| formula | space group | functional | result |
|---|---|---|---|
| Ca4AgSn3 | P4/mmm | r²SCAN | unscreened Drude plasma energy 4.33 eV; lowest-energy plasmon 11.74 eV; Q_LSP (−ε′/ε″) at 633 nm 0.42; solar absorptivity of the opaque material 36 %; T_lum (film thickness 10 nm) 33 %; hyperbolic spectral bandwidth Δ(ħω) 0.00 eV |
| AuSb2Te | R-3m | r2SCAN+rVV10 | Fermi-level density of states g(E_F) in the presence of SOC 0.51 per eV per atom |
| C20H28Cd3N2O20 | P-1 | HSE | theoretical lowest direct bandgap 4.14 eV; theoretical electronic band gap E_g with SOC included 4.09 eV |
| Cs2Zn3PuF12 | C2/m | r2SCAN+U | magnetic moment 0.22 μ_B/atom |